Simulation summary

## amorphous Al₂O₃ surface at a coverage of 7.2 OH per nm², F atom (bonded to C; one of 2 alike) of intact adsorbed CF2, θ = 0.90 nm⁻²
HSE06 ΔSCF on r2SCAN+rVV10 geometries results
remark: its lab check passed, but had no case like this; one small patch, and a learned potential made the glass; the surface is metastable, as it has a lower form; at best metastable, as a reacted form is lower; a bond of the surface opens
F 1s binding energy (referenced to the vacuum level of the adsorbate-free surface, calibrated to one measured line): 690.93 eV